Crystal & Method & Remark & Result \\
\hline
amorphous B$_{0.44}$Si$_{0.34}$Na$_{0.22}$O$_x$ & r2SCAN+rVV10 & a learned potential made the glass & harmonic heat capacity (500 K) 1.10 J/(g K); harmonic heat capacity (600 K) 1.18 J/(g K) \\
amorphous HfTaO$_x$ (Hf:Ta = 78:22) & r2SCAN+rVV10 & a learned potential made the glass & harmonic heat capacity (100 K) 0.117 J/(g K); harmonic heat capacity (150 K) 0.172 J/(g K); harmonic heat capacity (200 K) 0.216 J/(g K); harmonic heat capacity (250 K) 0.249 J/(g K); harmonic heat capacity (300 K) 0.274 J/(g K); harmonic heat capacity (400 K) 0.306 J/(g K) \\
amorphous Ge–As–Se (46 at.% Ge, 18 at.% As and 36 at.% Se) & r2SCAN+rVV10 & a learned potential made the glass & harmonic heat capacity (500 K) 0.324 J/(g K); harmonic heat capacity (600 K) 0.326 J/(g K) \\
amorphous In–Ge–Se (19 at.% In, 38 at.% Ge and 43 at.% Se) & r2SCAN+rVV10 & a learned potential made the glass & harmonic heat capacity (100 K) 0.215 J/(g K); harmonic heat capacity (150 K) 0.254 J/(g K); harmonic heat capacity (200 K) 0.271 J/(g K); harmonic heat capacity (250 K) 0.281 J/(g K); harmonic heat capacity (300 K) 0.286 J/(g K); harmonic heat capacity (400 K) 0.292 J/(g K) \\
amorphous C:H (44 at.% H, ρ = 1.587 g/cm³) & r2SCAN+rVV10 & a learned potential made the glass & harmonic heat capacity (100 K) 0.300 J/(g K); harmonic heat capacity (150 K) 0.493 J/(g K); harmonic heat capacity (200 K) 0.686 J/(g K); harmonic heat capacity (250 K) 0.881 J/(g K); harmonic heat capacity (300 K) 1.08 J/(g K); harmonic heat capacity (400 K) 1.45 J/(g K) \\
amorphous silicon-carbon-nitrogen (63 at.% Si, 10 at.% C and 27 at.% N, ρ = 2.537 g/cm³) & r2SCAN+rVV10 & a learned potential made the glass & harmonic heat capacity (100 K) 0.225 J/(g K); harmonic heat capacity (150 K) 0.391 J/(g K); harmonic heat capacity (200 K) 0.530 J/(g K); harmonic heat capacity (250 K) 0.641 J/(g K); harmonic heat capacity (300 K) 0.728 J/(g K); harmonic heat capacity (400 K) 0.847 J/(g K) \\
amorphous Al$_{0.53}$Hf$_{0.29}$Si$_{0.18}$O$_x$ & r2SCAN+rVV10 & a learned potential made the glass & harmonic heat capacity (100 K) 0.160 J/(g K); harmonic heat capacity (150 K) 0.258 J/(g K); harmonic heat capacity (200 K) 0.341 J/(g K); harmonic heat capacity (250 K) 0.409 J/(g K); harmonic heat capacity (300 K) 0.462 J/(g K); harmonic heat capacity (400 K) 0.536 J/(g K) \\
amorphous Si-B-O-N (cation ratio Si:B = 91:9, N/(N+O) = 0.24) & r2SCAN+rVV10 & a learned potential made the glass & harmonic heat capacity (500 K) 0.984 J/(g K); harmonic heat capacity (600 K) 1.05 J/(g K) \\
amorphous Ge–P–Te–S (5 at.% Ge, 15 at.% P, 45 at.% Te and 35 at.% S) & r2SCAN+rVV10 & a learned potential made the glass; the alloy has partly unmixed & harmonic heat capacity (100 K) 0.209 J/(g K); harmonic heat capacity (150 K) 0.249 J/(g K); harmonic heat capacity (200 K) 0.273 J/(g K); harmonic heat capacity (250 K) 0.287 J/(g K); harmonic heat capacity (300 K) 0.297 J/(g K); harmonic heat capacity (400 K) 0.308 J/(g K) \\
amorphous Ge$_{0.74}$Bi$_{0.2}$Al$_{0.06}$O$_x$ & r2SCAN+rVV10 & a learned potential made the glass & harmonic heat capacity (500 K) 0.488 J/(g K); harmonic heat capacity (600 K) 0.507 J/(g K) \\
amorphous Al$_{0.59}$Ti$_{0.29}$Zr$_{0.12}$O$_x$ & r2SCAN+rVV10 & a learned potential made the glass & harmonic heat capacity (100 K) 0.211 J/(g K); harmonic heat capacity (150 K) 0.363 J/(g K); harmonic heat capacity (200 K) 0.493 J/(g K); harmonic heat capacity (250 K) 0.596 J/(g K); harmonic heat capacity (300 K) 0.676 J/(g K); harmonic heat capacity (400 K) 0.782 J/(g K) \\
amorphous Al95Ta5 oxide & r2SCAN+rVV10 & a learned potential made the glass & harmonic heat capacity (500 K) 0.890 J/(g K); harmonic heat capacity (600 K) 0.938 J/(g K) \\
amorphous Ni–Al–P (64 at.% Ni, 20 at.% Al and 16 at.% P) & r²SCAN & a learned potential made the glass & harmonic heat capacity (100 K) 0.254 J/(g K); harmonic heat capacity (150 K) 0.354 J/(g K); harmonic heat capacity (200 K) 0.411 J/(g K); harmonic heat capacity (250 K) 0.444 J/(g K); harmonic heat capacity (300 K) 0.465 J/(g K); harmonic heat capacity (400 K) 0.488 J/(g K) \\
amorphous silicon-carbon-nitrogen (64 at.% Si, 26 at.% C and 10 at.% N, ρ = 2.417 g/cm³) & r2SCAN+rVV10 & a learned potential made the glass & harmonic heat capacity (500 K) 0.936 J/(g K); harmonic heat capacity (600 K) 0.982 J/(g K) \\
amorphous Hf$_{0.33}$La$_{0.3}$Al$_{0.29}$Si$_{0.08}$O$_x$ & r2SCAN+rVV10 & a learned potential made the glass & harmonic heat capacity (500 K) 0.431 J/(g K); harmonic heat capacity (600 K) 0.447 J/(g K) \\
amorphous Si$_{0.85}$N$_{0.15}$:H (20 at.% H, ρ = 2.154 g/cm³) & r2SCAN+rVV10 & a learned potential made the glass & harmonic heat capacity (100 K) 0.289 J/(g K); harmonic heat capacity (150 K) 0.462 J/(g K); harmonic heat capacity (200 K) 0.602 J/(g K); harmonic heat capacity (250 K) 0.709 J/(g K); harmonic heat capacity (300 K) 0.790 J/(g K); harmonic heat capacity (400 K) 0.900 J/(g K) \\